{"compound": "amorphous HfO₂ surface at a coverage of 6.7 F atoms per nm²", "system": "O atom (bonded to C, and to Hf of the surface; accepting an H bond from O) of intact adsorbed acetylacetone (enol), θ = 0.84 nm⁻²", "method": "r2SCAN+rVV10", "remark": "one small patch, and a learned potential made the glass; the surface is metastable, as it has a lower form", "r(O-C) [Å]": 1.27, "distance from adsorbate O to the bonded surface Hf atom [Å]": 2.29, "length of the hydrogen bond accepted from oxygen, measured between H and the acceptor [Å]": 1.66, "height relative to the topmost heavy atom of the surface before adsorption [Å]": -1.5}
{"compound": "clean rutile-TiO₂(110) slab", "system": "O atom (in C5H7O2; bonded to C, and to Ti of the surface; one of 2 alike) of reacted acetylacetone (enol) (split into C5H7O2 (on Ti) and H (on O)), θ = 0.87 nm⁻²", "method": "r2SCAN+rVV10", "remark": "other products may be lower", "r(O-C) [Å]": 1.28, "distance from adsorbate O to the bonded surface Ti atom [Å]": 1.98, "height relative to the topmost heavy atom of the surface before adsorption [Å]": 0.7}